DFT results

| Compound | System | Method | Remark | Electronic energy of reaction [eV] | Reaction free energy at 200 °C with each gas at 1 bar [eV] | Reaction free energy at 300 °C with each gas at 1 bar [eV] | Reaction free energy at 400 °C with each gas at 1 bar [eV] |
|---|---|---|---|---|---|---|---|
| reaction Ru(cymene)(chd)(g) + 32 N2O(g) → Ru(s) + 16 CO2(g) + 11 H2(g) + 32 N2(g) | chd: 1,3-cyclohexadiene, cymene: p-cymene | r2SCAN+rVV10//rev-vdW-DF2 | this method missed its lab check, putting depositions too far uphill | -73.39 | -94.24 | -97.87 | -101.59 |
| the reaction Mo((CH3)3CN)2(N(CH3)2)2(g) + 8/3 O3(g) → Mo(s) + 2 CH3C(CH2)CH3(g) + 4 CO2(g) + 7 H2(g) + 2 N2(g) | - | RPBE//rev-vdW-DF2 | this method missed its lab check, putting depositions too far uphill | -17.17 | -25.85 | -27.34 | -28.85 |